r²SCAN on r²SCAN+rVV10 geometries run on hydroxylated (-111) surface of monoclinic HfO2 with 2.3 terminal and 2.3 bridging OH groups per nm², C atom (bonded to O and S, and to O of the surface) of intact adsorbed COS, adsorption density 0.76 nm⁻² (remark: at best metastable, as a reacted form is lower) finished: initial-state Bader charge of C (no core hole) = 1.14 e
rev-vdW-DF2 run on SiO2(101) (α-cristobalite, 4.9 single silanols/nm²), band of the O-H stretch of hydrogen-bonded OH bonded to Si (the lower in wavenumber of 2 such; one mode per cell) at the reacting site after the step O-SiMe3* + SiH(NMe2)3 → O-SiH(NMe2)2* + SiMe3(NMe2) (earlier: SiMe3(NMe2) binds at O-H and loses NMe2 as HNMe2), A_cell = 1.6 nm² (remark: not checked against measurements; the product may have lower forms) finished: out-of-plane IR intensity per cell = 790 km/mol